Calculations on C7GeSi7Sn [#160] with DFT (LDA) yield a GH of 123.5 GPa, an aggregate Young's modulus Y (VRH) of 301.6 GPa, a maximum zone-centre vibrational frequency of the computational cell of 756.6 cm-1, a mixing energy relative to SnSi7Ge8 and SnSi7C8 in the I-4m2 structure of 275.8 meV atom⁻¹, a ν_VRH of 0.222 and a theoretical Vickers hardness (Hv, empirical model) of 18.64 GPa.

With rVV10, we obtain for an isolated sheet of ordered GeS0.5Se0.5 [#26] (1 layer) an average nearest-neighbor distance ⟨dNN⟩ of 2.499 Å, a distance between the outermost atomic planes of 2.532 Å, a unit-cell edge length a of 3.881 Å and a lattice parameter b of 4.377 Å.

With DFT (LDA), we obtain for an isolated sheet of GeIn2Te4 [#166] (2 layers) a work function φ of 5.4 eV.

With DFT (LDA), we obtain for In4Ga2Al2Sb5As3 [Pm] a formation energy of -0.1 eV/atom.

With DFT-PBEsol, we obtain for CoGeMn(11-20) [#194] (6.0 Å film) an average nearest-neighbor distance ⟨dNN⟩ of 2.405 Å, a slab thickness between the outermost nuclei of 4.380 Å and a min. internuclear distance of 2.328 Å.

Calculations on a (0001) film of Si3N4 (about 7 Å thick) with revTPSS yield an IP of 5.8 eV.

Calculations on the (110) surface of Pb2TeSe [Pmc21] (16.1 Å film) with DFT (LDA) yield a CBM depth below vacuum of 4.5 eV.

Calculations on ThTl3(111) [#221] (5.5 Å film) with r2SCAN+SOC (remark: doubtful: it includes the strain energy of another functional's geometry) yield a surface energy per unit area of 0.8 J m-2.

With RPBE, we obtain for LaO(110) [#225] (10.8 Å film) a work function φ of 2.6 eV.

Calculations on the (100) surface of LaBiOSe2 [P4/nmm] (4.1 Å film) with DFT-PBEsol yield a surface energy per unit area of 0.4 J m-2.

Calculations on Zn_Ag in AgLi2P [#194] (1 in 6) with DFT-PBEsol yield a substitutional energy of 0.2 eV.

With HSE06@PBE, we obtain for a neutral P-on-Al antisite (site 1 of 5) in In2Al5PAs6 [P1] (28-atom cell) (remark: doubtful) a computed max. energy gap near EF of 0.487 eV.

With DFT-PBE, we obtain for Li2NbO6Ta(11-20) [#148] (5.2 Å film) (remark: doubtful: the cells may differ in a second way, such as a distortion that only some of them made, so their differences needn't come from the stated change) a CBM depth below vacuum of 3.0 eV.

With DFT-r2SCAN, we obtain for a thin (110)-oriented layer of FeTi (about 8 Å thick, with Ru for the outermost Fe) a density of states within about 0.2 eV of the Fermi energy of 0.654 states/eV per atom.

Calculations on the (010) surface of BaNCSCl [P21/m] (6.9 Å film) with DFT-PBEsol yield a CBM depth below vacuum of 1.6 eV.

Calculations on Y_Ba in Ba2H3NO6 [#189] (1 in 4) with AM05 yield a total spin magnetic moment of the cell of 1 μ_B and a max. atomic spin moment ms of 0.170 μ_B.